| formula | space group | case | functional | remark | result |
|---|---|---|---|---|---|
| PbCdSe2 (lead cadmium selenide) | Cm | constrained to the PbCdS2 lattice | DFT (PBEsol) | - | average nearest-neighbor distance 2.635 Å; mean radius of the first coordination shell around the selenium site 2.684 Å |
| MnB2 (manganese boride) | P6/mmm | +3% biaxial strain in (0001), no Poisson relaxation | DFT (PBEsol) | - | average nearest-neighbor distance 1.947 Å; minimum first-shell coordination distance d_min of Mn 2.288 Å; maximum distance from Mn to its first-shell neighbors 2.288 Å |
| MoO3 (molybdenum oxide) | - | freestanding sheet, biaxially strained in plane by -1.2% | DFT (PBEsol) | - | average nearest-neighbor distance 1.758 Å; separation of the outermost nuclei along the surface normal 6.364 Å; minimum first-shell coordination distance d_min of Mo 1.672 Å; maximum distance from Mo to its first-shell neighbors 2.070 Å |
| ordered W0.5Mo0.5Se0.5Te1.5 | P3m1 | +2.4% biaxial strain in (0001), no Poisson relaxation | rev-vdW-DF2 | - | average nearest-neighbor distance 2.697 Å; minimum first-shell coordination distance d_min of Mo 2.593 Å; maximum distance from Mo to its first-shell neighbors 2.754 Å |
| Hf3N4 | I-43d | - | DFT (PBEsol) | doubtful | average nearest-neighbor distance 2.042 Å; unit-cell edge length a 7.507 Å; Hf-site bond length averaged over the 4 nearest neighbours 2.042 Å |
| hawleyite (CdS) | - | +1.5% biaxial strain in (111), no Poisson relaxation | DFT (PBEsol) | - | average nearest-neighbor distance 2.546 Å; minimum first-shell coordination distance d_min of S 2.546 Å; maximum distance from S to its first-shell neighbors 2.553 Å |
| ordered Al0.25In0.75As | P-43m | under +3% shear between [110] and [001] | DFT (PBE) | - | average nearest-neighbor distance 2.561 Å; minimum first-shell coordination distance d_min of Al 2.497 Å; maximum distance from Al to its first-shell neighbors 2.526 Å |
| MnS (manganese sulfide) | P63/mmc | constrained to the MnSe lattice | DFT (PBEsol) | - | average nearest-neighbor distance 2.604 Å; S-site bond length averaged over the 6 nearest neighbours 2.604 Å |
| B2NSb | Imm2 | constrained to the B2NAs lattice | rev-vdW-DF2 | - | average nearest-neighbor distance 1.566 Å; Sb-site bond length averaged over the 3 nearest neighbours 1.993 Å |
| ordered W0.5Mo0.5SSe | Pm | +3% biaxial strain in (001), no Poisson relaxation | PBE+D3(BJ) | - | average nearest-neighbor distance 2.467 Å; minimum first-shell coordination distance d_min of Mo 2.416 Å; maximum distance from Mo to its first-shell neighbors 2.547 Å |
| Hf2Al3C4 (hafnium aluminum carbide) | P63/mmc | under +3.6% shear between [0001] and [1-100] | r2SCAN meta-GGA | - | average nearest-neighbor distance 2.086 Å; minimum first-shell coordination distance d_min of Al 1.919 Å; maximum distance from Al to its first-shell neighbors 2.059 Å |
| ScAlN2 | P4/mmm | +3% shear strain between [100] and [001] | r2SCAN meta-GGA | - | average nearest-neighbor distance 2.153 Å; minimum first-shell coordination distance d_min of Sc 2.153 Å; maximum distance from Sc to its first-shell neighbors 2.160 Å |
| ordered W0.5Mo1.5N | Imm2 | +3% biaxial strain in (001), no Poisson relaxation | DFT (PBEsol) | - | average nearest-neighbor distance 2.102 Å; minimum first-shell coordination distance d_min of W 2.091 Å; maximum distance from W to its first-shell neighbors 2.165 Å |
| CdI2 (cadmium iodide) | - | freestanding sheet | DFT (PBEsol) | - | average nearest-neighbor distance 2.976 Å; separation of the outermost nuclei along the surface normal 3.412 Å; unit-cell edge length a 4.224 Å; Cd-site bond length averaged over the 6 nearest neighbours 2.976 Å |
| CNb2Sb | P63/mmc | constrained to the Nb2CAs lattice | r2SCAN meta-GGA | - | average nearest-neighbor distance 2.326 Å; Sb-site bond length averaged over the 6 nearest neighbours 2.733 Å |
| HfVSe2Te2 | - | sheet, on the lattice of HfTaSe2Te2 | DFT (PBEsol) | - | average nearest-neighbor distance 2.609 Å; separation of the outermost nuclei along the surface normal 3.382 Å; V-site bond length averaged over the 6 nearest neighbours 2.633 Å |
| PbCdF4 (lead cadmium fluoride) | P4/mmm | +3% strain along [110], no Poisson relaxation | DFT (PBE) | - | average nearest-neighbor distance 2.470 Å; minimum first-shell coordination distance d_min of Cd 2.450 Å; maximum distance from Cd to its first-shell neighbors 2.450 Å |
| ordered HgS0.5Se0.25Te0.25 | P3m1 | constrained to the Cd4S2SeTe lattice | DFT (PBEsol) | - | average nearest-neighbor distance 2.572 Å; Hg-site bond length averaged over the 4 nearest neighbours 2.622 Å |
| ordered Hf0.5Ti0.5O2 | P21/c | under +4.5% shear between [001] and [010] | DFT (PBE) | - | average nearest-neighbor distance 1.984 Å; minimum first-shell coordination distance d_min of Ti 1.937 Å; maximum distance from Ti to its first-shell neighbors 2.083 Å |
| ordered Zn0.8Hg0.2S | I-4m2 | constrained to the Cd4HgS5 lattice | DFT (PBE) | - | average nearest-neighbor distance 2.554 Å; Zn-site bond length averaged over the 4 nearest neighbours 2.535 Å |
| GeSiTa | I4mm | constrained to the WGeSi lattice | DFT (PBE) | - | average nearest-neighbor distance 2.673 Å; Ta-site bond length averaged over the 10 nearest neighbours 2.688 Å |
| Ge2Se3Sn4Te3 | P3m1 | under +2.25% shear between [0001] and [11-20] | DFT (PBEsol) | - | average nearest-neighbor distance 2.874 Å; minimum first-shell coordination distance d_min of Te 2.841 Å; maximum distance from Te to its first-shell neighbors 3.289 Å |
| LaRu2P2 (lanthanum ruthenium phosphide) | I4/mmm | constrained to the LaNi2P2 lattice | DFT (PBEsol) | - | average nearest-neighbor distance 2.454 Å; Ru-site bond length averaged over the 4 nearest neighbours 2.306 Å |
| ordered W0.125Mo0.875N | P3m1 | -4.5% biaxial strain in (0001), no Poisson relaxation | DFT (PBE) | - | average nearest-neighbor distance 2.122 Å; minimum first-shell coordination distance d_min of N 2.120 Å; maximum distance from N to its first-shell neighbors 2.127 Å |